orthorhombic AlGa₃PAs₃ (space group Pmm2, No. 25); GFN1-xTB (tight binding); volume per atom 23 A^3/atom
orthorhombic GaZr₂Hf₄Sb₂ (space group Amm2, No. 38); HISS; volume per atom 21 A^3/atom
monoclinic Sb₂STe₂ (space group P2/m, No. 10); HSE06+D3(BJ); volume per atom 28 A^3/atom
orthorhombic Al₃GaSb₂As₂ (space group Amm2, No. 38); AM05; volume per atom 26 A^3/atom
FeCo3Pt4Ni6 (space group Pm); EAM (force field); volume per atom 12 A^3/atom
monoclinic Co₆Rh₃IrRu₄ (space group Pm, No. 6); PBEsol; volume per atom 12 A^3/atom
hexagonal Nb₄C₂SiGe (space group P6̄m2, No. 187); PET-OMAD-S (machine-learned potential); volume per atom 14 A^3/atom
Ni3AgCu2Sn2 (space group Pm); r²SCAN; volume per atom 14 A^3/atom
monoclinic Pt₈WMo₃ (space group C2/m, No. 12); EAM (force field); volume per atom 16 A^3/atom
Zr6RuPt2Si6 (space group Immm); r²SCAN; volume per atom 17 A^3/atom
SrCoGe2O6 (space group C2/c); PBEsol; volume per atom 12 A^3/atom
tetragonal CdK₂Cl₂Br₂ (space group I4/mmm, No. 139); PET-OMAD-S+D3(BJ) (machine-learned potential); volume per atom 30 A^3/atom